Calculated properties

Calculations on Ca3La2PuN6 (C2/m) with r2SCAN meta-GGA yield a b-axis electron effective mass of 5.7 m0 and an electron effective mass along the a axis of 5.8 m0.

With r2SCAN meta-GGA, we obtain for O6PuTe2 (P21/c, monoclinic) a me* at 14° from a of 20 m0 and a b-axis electron effective mass of 41 m0.

With r2SCAN meta-GGA, we obtain for PRuSb (Pmn21, orthorhombic) a b-axis electron effective mass of 0.45 m0, an electron effective mass along the a axis of 0.91 m0 and an electron mass parallel to the c-axis of 2.1 m0.

With r2SCAN+rVV10, we obtain for C14H20CuN4O12Zn (P-1, triclinic) an electron effective mass along the a axis of 3.0 m0, an electron effective mass at 23° from the b axis of 16 m0 and an electron effective mass at 14° from c* of 38 m0.

Calculations on Ga2STe2 (Cc, monoclinic) with r2SCAN+rVV10 yield a b-axis electron effective mass of 0.21 m0, an electron effective mass along the a axis of 0.25 m0 and an effective electron mass along c* of 1.4 m0.

With r2SCAN meta-GGA, we obtain for In2O9Te3 (Pnma, orthorhombic) an electron mass parallel to the c-axis of 1.5 m0, an electron effective mass along the a axis of 4.5 m0 and a b-axis electron effective mass of 4.9 m0.

Calculations on beta-CsSb with r2SCAN+rVV10 yield a b-axis electron effective mass of 0.26 m0, an electron effective mass at 2° from the c axis of 0.95 m0 and an effective mass of conduction electrons along a direction inclined 2° to the reciprocal lattice vector a* of 26 m0.

With r2SCAN meta-GGA, we obtain for F4Pd (Fdd2, orthorhombic) a b-axis electron effective mass of 5.9 m0, an electron mass parallel to the c-axis of 7.3 m0 and an electron effective mass along the a axis of 8.7 m0.